Simulation summary

## C10H7N3 (No. 2)
r²SCAN+D3(BJ) results
remark: doubtful
m_h* (harmonic average over directions): 9.137 mₑ

## Y2Si2Se7 (C2/m)
r²SCAN results
m_h* (harmonic average over directions): 0.590 mₑ
G_VRH: 20.46 GPa
Hill Young's modulus E_H: 53.60 GPa
ν_VRH: 0.309
polycrystalline longitudinal sound velocity: 4.210 km/s

## InGa3Al3As7 (No. 160), -1.5% biaxial strain in the (0001) plane
r²SCAN+D4 results
m_h* (harmonic average over directions): 0.264 mₑ
strain energy per atom: 5.537 meV/atom
direction-averaged in-plane stress σ_ip (positive for tension): -2.596 GPa

## In3Al3As4P2 (Cm), at 2 GPa
GGA-PBEsol results
m_h* (harmonic average over directions): 0.209 mₑ

## AgGa4AlSe8 (No. 111), on the lattice of AgIn4AlSe8
MS2 results
m_h* (harmonic average over directions): 1.543 mₑ

## AuInS2 (P42/m)
LAK results
remark: doubtful
m_h* (harmonic average over directions): 1.576 mₑ

## InGaP2 (No. 156)
AM05 results
m_h* (harmonic average over directions): 0.195 mₑ

## Cd2SSe (No. 156)
PBEsol+SOC results
m_h* (harmonic average over directions): 0.195 mₑ

## Cd2Zn4S5Te (No. 143), -4.5% biaxial strain in the (0001) plane
r²SCAN results
m_h* (harmonic average over directions): 0.411 mₑ
strain energy per atom: 39.56 meV/atom
direction-averaged in-plane stress σ_ip (positive for tension): -6.272 GPa

## TiAgF6 (P-1)
GGA-PBEsol results
remark: doubtful: the gap is so narrow that the bands may be inverted
m_h* (harmonic average over directions): 1.836 mₑ

## V2MoO8 (Cmm2), +1% biaxial strain in the (010) plane
r²SCAN results
m_h* (harmonic average over directions): 2.002 mₑ
strain energy per atom: 1.267 meV/atom
direction-averaged in-plane stress σ_ip (positive for tension): 1.768 GPa

## COSe (No. 160), +1.5% biaxial strain in the (10-10) plane
HSE06+D3 results
remark: doubtful
m_h* (harmonic average over directions): 2.777 mₑ

## LiHTe (No. 26), +0.75% biaxial strain in the (100) plane
GGA-PBEsol results
m_h* (harmonic average over directions): 0.565 mₑ
strain energy per atom: 0.136 meV/atom
direction-averaged in-plane stress σ_ip (positive for tension): 0.177 GPa

## Cd3ZnSTe3 (R3m)
r²SCAN results
m_h* (harmonic average over directions): 0.229 mₑ
optical transition energy (median): 4.807 eV

## C6Al2Cl10N2S4 (No. 2)
LDA results
remark: doubtful
m_h* (harmonic average over directions): 2.575 mₑ

## Mg7S5Se2 (No. 166), -1.6% biaxial strain in the (0001) plane
mBJ results
m_h* (harmonic average over directions): 0.587 mₑ

## Ge4SnO5 (No. 79)
GGA-PBEsol results
m_h* (harmonic average over directions): 1.444 mₑ

## AlGeTaO6 (No. 102), +3% uniaxial strain along [001], other dimensions held
GGA-PBEsol results
m_h* (harmonic average over directions): 1.598 mₑ
strain energy per atom: 12.70 meV/atom
axial stress under uniaxial loading (tensile positive): 13.64 GPa

## C6HI2N3O6 (No. 5), at 1.5 GPa
r²SCAN+D3(BJ) results
remark: doubtful
m_h* (harmonic average over directions): 5.228 mₑ

## SiF4 (No. 15)
rev-vdW-DF2 results
remark: doubtful
m_h* (harmonic average over directions): 7.137 mₑ

## BaBiCuS2Se (No. 63)
r²SCAN results
m_h* (harmonic average over directions): 1.343 mₑ

## As4GeS8 (F-43m)
r²SCAN results
m_h* (harmonic average over directions): 0.662 mₑ
optical transition energy (median): 3.774 eV

## Bi2SiN2O2 (No. 164), on the lattice of Bi2CN2O2
vdW-DF-C09 results
m_h* (harmonic average over directions): 0.945 mₑ

## CuGaSiTe4 (No. 82), on the lattice of CuInSiTe4
mTASK results
m_h* (harmonic average over directions): 0.570 mₑ

## LuScTl2Se4 (No. 10)
GGA-PBEsol results
m_h* (harmonic average over directions): 0.213 mₑ
G_VRH: 28.31 GPa
Hill Young's modulus E_H: 71.03 GPa
ν_VRH: 0.254
polycrystalline longitudinal sound velocity: 3.370 km/s

## Sc2S3 (No. 70), at 0.5 GPa
r²SCAN results
m_h* (harmonic average over directions): 0.478 mₑ

## SeO2Cl2 (No. 43), at 8 GPa
BLYP+D3(BJ) results
remark: doubtful: it relaxed to a cell whose proportions differ from the given one's by over 8%
m_h* (harmonic average over directions): 1.611 mₑ

## Mg5TeSe4 (No. 71)
MS2 results
m_h* (harmonic average over directions): 0.444 mₑ

## C17H22B10 (P-1), at 1.5 GPa
HSE06+D3(BJ) results
remark: doubtful
m_h* (harmonic average over directions): 3.070 mₑ

## FePTe (No. 14)
WC results
remark: doubtful
m_h* (harmonic average over directions): 1.864 mₑ

## YAlTa2O8 (No. 82)
r²SCAN results
m_h* (harmonic average over directions): 1.908 mₑ

## Sc2O3 (No. 12), +3.6% shear strain between [001] and [010]
r²SCAN results
m_h* (harmonic average over directions): 2.489 mₑ
strain energy per atom: 3.428 meV/atom
shear stress τ: 2.498 GPa